Calculated properties

LuTeI [P3m1] | r2SCAN shifted to the HSE06 gap + spin-orbit coupling | long-wavelength limit of the optical refractive index n<sub>∞</sub> 2.47 | electronic part of the relative permittivity (ε<sub>el</sub>) 6.10 | n at 589 nm 2.69 | long-wavelength birefringence 0.173 | optical birefringence at 589 nm 0.274 | optical absorption edge at 1 μm⁻¹ (direct transitions only) 3.08 eV
MnV<sub>2</sub>Se<sub>4</sub> [C2/m, no. 12] | r2SCAN shifted to the HSE06 gap | long-wavelength limit of the optical refractive index n<sub>∞</sub> 3.52 | electronic part of the relative permittivity (ε<sub>el</sub>) 12.4 | n at 589 nm 3.51 | long-wavelength birefringence 0.318 | optical birefringence at 589 nm 1.031 | optical absorption edge at 1 μm⁻¹ (direct transitions only) 1.25 eV
Ca3Co2O6 [C2/c] | r2SCAN+U shifted to the HSE06 gap | long-wavelength limit of the optical refractive index n<sub>∞</sub> 2.14 | electronic part of the relative permittivity (ε<sub>el</sub>) 4.58 | n at 589 nm 2.25 | long-wavelength birefringence 0.232 | optical birefringence at 589 nm 0.324 | optical absorption edge at 1 μm⁻¹ (direct transitions only) 2.78 eV
HgMnBr<sub>3</sub> [C2/m, no. 12] | r2SCAN+U+rVV10 shifted to the HSE06 gap | long-wavelength limit of the optical refractive index n<sub>∞</sub> 2.17 | electronic part of the relative permittivity (ε<sub>el</sub>) 4.69 | n at 589 nm 2.28 | long-wavelength birefringence 0.382 | optical birefringence at 589 nm 0.501 | Abbe number V<sub>d</sub> 13
LiPaPd<sub>2</sub>As<sub>2</sub> [P-3m1, no. 164] | r2SCAN shifted to the HSE06 gap | long-wavelength limit of the optical refractive index n<sub>∞</sub> 5.03 | electronic part of the relative permittivity (ε<sub>el</sub>) 25.3 | n at 589 nm 4.77 | long-wavelength birefringence 0.078 | optical birefringence at 589 nm 0.864 | optical absorption edge at 1 μm⁻¹ (direct transitions only) 1.03 eV
NaAlSiS<sub>4</sub> [Cmcm, no. 63] | r2SCAN shifted to the HSE06 gap | long-wavelength limit of the optical refractive index n<sub>∞</sub> 2.06 | electronic part of the relative permittivity (ε<sub>el</sub>) 4.23 | n at 589 nm 2.11 | long-wavelength birefringence 0.099 | optical birefringence at 589 nm 0.107 | Abbe number V<sub>d</sub> 26
VSBr [P2<sub>1</sub>/m, no. 11] | r2SCAN+rVV10 shifted to the HSE06 gap | long-wavelength limit of the optical refractive index n<sub>∞</sub> 2.66 | electronic part of the relative permittivity (ε<sub>el</sub>) 7.07 | n at 589 nm 3.20 | long-wavelength birefringence 0.486 | optical birefringence at 589 nm 1.433 | optical absorption edge at 1 μm⁻¹ (direct transitions only) 1.51 eV
NaSn<sub>4</sub>(PO<sub>4</sub>)<sub>3</sub> [R3c, no. 161] | r2SCAN shifted to the HSE06 gap | long-wavelength limit of the optical refractive index n<sub>∞</sub> 1.83 | electronic part of the relative permittivity (ε<sub>el</sub>) 3.37 | n at 589 nm 1.89 | long-wavelength birefringence 0.006 | optical birefringence at 589 nm 0.005 | Abbe number V<sub>d</sub> 22